## (0001)-oriented α-Al2O3 with a hydroxylated surface (15.3 bridging OH sites/nm²), band of the Mo-Cl stretch of Cl bonded to Mo (mixed with the skeletal bend at Mo bonded to three Cl and two O; the higher in wavenumber of 2 such; 2 modes per cell) at the reacting site after the step O-MoCl4* + H2O → O-MoCl3(OH)* + HCl (earlier: MoCl5 binds at O-H and loses Cl as HCl), 1.4 nm² surface cell
r2SCAN+rVV10 results
remark: such values missed their lab check in r2SCAN+rVV10; the product may have lower forms; less sure, as it couples to atoms that were held
ω_harm (lowest mode of the band): 373 1/cm
highest harmonic normal-mode frequency within the band: 385 1/cm

## hydroxylated (101) face of α-cristobalite SiO2 with 4.9 OH nm⁻² present as single silanols, band of the bend of OH bonded to Si (mixed with the Si-O stretch of OH bonded to Si; the lower in wavenumber of 2 such; 3 modes per cell) at the reacting site before the step O-MoOCl3* + H → O-MoOCl2* + HCl (earlier: MoOCl4 binds at O-H and loses Cl as HCl), 1.6 nm² surface cell
r2SCAN+rVV10 results
remark: such values missed their lab check in r2SCAN+rVV10
ω_harm (lowest mode of the band): 865 1/cm
highest harmonic normal-mode frequency within the band: 894 1/cm
harmonic wavenumber ν̃ probed by a surface-normal electric field: 892 1/cm
band position (harmonic, electric vector parallel to the surface): 878 1/cm

## 4H-SiC(0001), with one H on each top Si atom, band of the rock of CH3 bonded to N (mixed with the antisymmetric deformation of CH3 bonded to N; the highest in wavenumber of 3 such; 3 modes per cell) at the reacting site after the step Si-H* + Hf(NMe2)4 → Si-Hf(NMe2)3* + HNMe2, 1.0 nm² cell
r2SCAN+rVV10 results
remark: the product may have lower forms
ω_harm (lowest mode of the band): 1273 1/cm
highest harmonic normal-mode frequency within the band: 1277 1/cm

## β-Si3N4(0001) surface terminated with 6.0 NH2 and 6.0 NH per nm², band of the rock of NH2 bonded to Si (3 modes per cell) at the reacting site before the step N-H* + Si(nPr)(OMe)3 → N-Si(nPr)(OMe)2* + MeOH, 1.5 nm² surface cell
r2SCAN+rVV10 results
remark: such values missed their lab check in r2SCAN+rVV10
ω_harm (lowest mode of the band): 874 1/cm
highest harmonic normal-mode frequency within the band: 909 1/cm

## H-terminated Si(100)-(2×1) (one H per dimer atom), band of the C-H stretch of CH bonded to two C (5 modes per cell) at the reacting site after the step Si-H* + SiPh(OMe)3 → Si-SiPh(OMe)2* + MeOH, 1.2 nm² surface cell
r2SCAN+rVV10 results
remark: the product may have lower forms
ω_harm (lowest mode of the band): 3130 1/cm
highest harmonic normal-mode frequency within the band: 3172 1/cm
harmonic wavenumber ν̃ probed by a surface-normal electric field: 3170 1/cm
band position (harmonic, electric vector parallel to the surface): 3163 1/cm

## p(2×2)-O on Ir(111) at a quarter monolayer in fcc hollows, band of the antisymmetric deformation of CH3 bonded to Pt (6 modes per cell) at the reacting site after the step Pt(MeCp)Me3 → C9H15Pt* + H* (Pt(MeCp)Me3 dissociates at a C-H bond of the ring's methyl), 1.0 nm² surface cell
r2SCAN+rVV10 results
remark: such values missed their lab check in r2SCAN+rVV10; the product may have lower forms
ω_harm (lowest mode of the band): 1435 1/cm
highest harmonic normal-mode frequency within the band: 1462 1/cm

## hydroxylated monoclinic HfO2(-111) slab carrying 2.3 bridging and 2.3 terminal OH groups per square nanometer, band of the torsion of OH bonded to Hf (mixed with the Hf-O stretch of OH bonded to Hf; motion of the slab's own bonds; 2 modes per cell) at the reacting site before the step O-H* + MoF6 → O-MoF5* + HF, 1.3 nm² surface cell
r2SCAN+rVV10 results
remark: such values missed their lab check in r2SCAN+rVV10; other bonds also changed, which the equation doesn't show; less sure, as it couples to atoms that were held
ω_harm (lowest mode of the band): 534 1/cm
highest harmonic normal-mode frequency within the band: 540 1/cm

## bare Cu(111), band of the bend of CH bonded to two C and Ru (mixed with the skeletal bend at CH bonded to two C and Cu; bend of CH bonded to two C and Cu; the 6th highest in wavenumber of 6 such; 6 modes per cell) at the reacting site after the step RuCp2 → Ru(C5H5)* + C5H5*, 0.9 nm² cell
r2SCAN+rVV10 results
remark: such values missed their lab check in r2SCAN+rVV10; the product may have lower forms
ω_harm (lowest mode of the band): 807 1/cm
highest harmonic normal-mode frequency within the band: 830 1/cm

## clean Ru(0001) surface, band of the antisymmetric C-H stretch of CH3 bonded to three Ru (2 modes per cell) at the reacting site after the step GaMe3 → GaMe2* + Me*, 1.0 nm² surface cell
r2SCAN+rVV10 results
remark: such values missed their lab check in r2SCAN+rVV10; the product may have lower forms
ω_harm (lowest mode of the band): 2828 1/cm
highest harmonic normal-mode frequency within the band: 2860 1/cm

## bare Mo(110), band of the Mo-F stretch of F bonded to Mo and W (4 modes per cell) at the reacting site before the step WF5* → WF4* + F* (earlier: WF6 dissociates at its bond to F), 1.1 nm² cell
r2SCAN+rVV10 results
remark: such values missed their lab check in r2SCAN+rVV10
ω_harm (lowest mode of the band): 302 1/cm
highest harmonic normal-mode frequency within the band: 361 1/cm